formula; space group; case; theory; remark; result; experiment
AsCa4ClSe2; #139; -; MACE-MPA-0 (machine-learned potential); -; volume 26.6 Å³/atom; -
RhScSn; #62; -; MACE-MPA-0 (machine-learned potential); without LO-TO splitting; highest zone-center phonon frequency 227 cm-1; -
CaLaPt2Si4; #38; on the lattice of CaLaNi2Si4; r²SCAN; -; "density of states within about 0.2 eV of the Fermi level 0.335 states/eV per atom; shear modulus (Hill average) 67.10 GPa; Young's modulus (Hill average) 178.6 GPa; Poisson's ratio (Hill average) 0.331; longitudinal speed of sound in a polycrystal 5.714 km/s; transverse speed of sound in a polycrystal 2.872 km/s"; -
Nb5Au2; I4/mmm; -; WC; -; calculated band gap 0.00 eV; -
MgZnSiAl2; I4mm; -; GGA-PBEsol; -; density of states within about 0.2 eV of the Fermi level 0.318 states/eV per atom; -
Al2GaMn; #194; spins up-up-down-down; GGA-PBEsol; -; "density of states within about 0.4 eV of the Fermi level 0.779 states/eV per atom; largest spin moment on one atom 1.186 μB; energy relative to the parallel start 9.632 meV per Mn atom"; -
Pt3RuSi4V2; #115; at 15 GPa; GGA-PBEsol; -; net magnetic moment 0.13 μB/atom; -
KNaAl2Ge2; P4mm; at 6 GPa; HSE; -; calculated band gap 0.00 eV; -
Ca2Ni3Ga; R-3m; -; GGA-PBEsol; -; "density of states within about 0.2 eV of the Fermi level 0.520 states/eV per atom; shear modulus (Hill average) 40.33 GPa; Young's modulus (Hill average) 105.8 GPa; elastic constant C11 165.2 GPa; elastic constant C12 51.92 GPa; elastic constant C13 61.44 GPa"; -
S8Ti5Zr; #65; -; GGA-PBEsol; -; density of states within about 0.4 eV of the Fermi level 0.668 states/eV per atom; -
BaBi2Co; #63; -; GGA-PBEsol; -; "density of states within about 0.2 eV of the Fermi level 0.674 states/eV per atom; spin polarisation near the Fermi level -9.72 %; largest spin moment on one atom 0.354 μB"; -
Mg2O5Zn3; #44; -4.5% biaxial strain in the (001) plane; HSE06@PBE; -; calculated band gap 3.37 eV; Zn0.6Mg0.4O (alloy, wurtzite, P63mc): optical gap 4.35 eV (film, 298 K, direct-gap plot, excitonic edge, barrier layer, optical transmittance)
In2MgN; #194; -; SevenNet-0 (machine-learned potential); -; "shear modulus (Hill average) 7.54 GPa; Young's modulus (Hill average) 21.01 GPa; elastic constant C11 52.31 GPa; elastic constant C12 27.80 GPa; elastic constant C13 26.53 GPa; elastic constant C33 36.59 GPa"; -
chalcopyrite CuTe2Tl; -; -; GGA-PBEsol; -; volume 30.4 Å³/atom; -
TiNbMo2S8; P-6m2; -; GFN1-xTB (tight binding); -; density of states within about 0.4 eV of the Fermi level 0.381 states/eV per atom; -
CN4NbZr4; #160; +2.4% biaxial strain in the (0001) plane; r²SCAN; -; strain normal to the (0001) plane -1.688 %; -